Simulation summary

| crystal | symmetry | case | method | remark | result |
|---|---|---|---|---|---|
| diphosphorus triselenide | #12 | - | HSE06+D3 | - | cell length a 12.85 Å; lattice parameter b 3.519 Å; length of lattice vector c 10.73 Å; crystal density 4.356 g cm⁻³; mean distance to the closest neighbouring atom 2.279 Å; conventional-cell β 110.1 deg |
| Sc4GaAl3N8 | #8 | Ga_i^{0} defect, pure-element reservoirs, 32-atom supercell | r²SCAN | - | defect formation enthalpy ΔHf 5.9 eV |
| Mg2Cd3S4Te | #119 | Cu_Mg defect, x_Cu = 10% | r²SCAN | - | calculated largest eigenvalue gap in the neighborhood of the Fermi level 1.354 eV; calculated ε(lowest unoccupied) − ε(highest occupied) 0.000 eV |
| Sc5MnCu4 | #123 | (110) surface, slab thickness = 9.0 Å | HISS | - | WF 3.7 eV |
| Sc2S2Te | #71 | (010) surface, slab thickness = 5.1 Å | HSE06 | - | surface energy 0.3 J m⁻² |
| Zr4NbN5 | #166 | Vac_Zr^{0} defect (site 1 of 2), pure-element reservoirs, 30-atom supercell | r²SCAN | - | defect formation enthalpy ΔHf 2.5 eV |
| Y2Hf2Ir3 | #166 | - | HISS | - | calculated bandgap 0.0 eV |
| KNa2P | #59 | (010) surface, slab thickness = 6.4 Å | r2SCAN+D3(BJ) | - | calculated min. direct gap 0.737 eV |
| ScHfN | P3m1 | neutral Sc vacancy, 27-atom cell | r2SCAN-L | - | mean density of states in a window of roughly ±0.4 eV centred on EF 0.705 states/eV per atom |
| La2Pt3GaSi4 | #21 | Lu_La defect, 1 of 6 replaced | PBEsol | - | substitutional energy 0.8 eV |
| CaCu2GeS4 | #121 | (100) surface, slab thickness = 14.5 Å | PBEsol+D3(BJ) | - | calculated min. direct gap 1.232 eV |
| Hf3NbN4 | R-3m | - | HISS | - | mean density of states in a window of roughly ±0.2 eV centred on EF 0.286 states/eV per atom |
| PdCu4Sb | #216 | Sb_Cu^{0} defect, 24 atoms/cell | HSE06 | - | mean density of states in a window of roughly ±0.4 eV centred on EF 0.198 states/eV per atom |
| ScZrRuIr | #44 | - | HSE06 | - | calculated bandgap 0.0 eV |
| MoPt3Ni3 | P63/m | (0001) surface, 8.6 Å film | HSE06 | doubtful: it includes the strain energy of another functional's geometry | surface energy 1.9 J m⁻² |
| Zr3V2C5 | #166 | Va_Zr^{0} defect (site 1 of 2), 40 atoms/cell | r²SCAN | - | mean density of states in a window of roughly ±0.4 eV centred on EF 0.365 states/eV per atom |